crystal, space group, system, functional, remark, result
GeCSe4, C2/m, at 1.5 GPa, DFT-PBEsol, -, V/N 23.7 Å³ per atom
rhombohedral Zn₂SnSiO₆, R3, -, MACE-MPA-0 (machine-learned potential), -, frequency of the lowest Γ-point optical mode (negative values denote imaginary frequencies) 95.60 cm-1
tetragonal VTiCN, P4/mmm, +1% [001] uniaxial strain, DFT (LDA), -, V/N 8.9 Å³ per atom
tetragonal GeSi₅N₈, I4̄, (100) plane strained biaxially by +4.5%, GFN1-xTB (tight binding), -, E(ε) − E(0) 36.59 meV/atom; half-trace of the in-plane stress tensor (compression negative) 12.04 GPa
tetragonal CuSn₅O₆, P4mm, -, rev-vdW-DF2, -, D(E) averaged from about 0.4 eV below to about 0.4 eV above EF 0.141 states/eV per atom
MgO, F-43m, -, rSCAN, -, E − EWZ 36.80 meV/atom
tetragonal K₂NaCl₃, I4/mmm, (001) plane strained biaxially by -2%, DFT-r2SCAN, -, hole conductivity effective mass (directional harmonic mean) 1.876 m0
Pd2Si3, P-3m1, -, LAK, doubtful: it includes the strain energy of another functional's geometry, E_f 0.11 eV/atom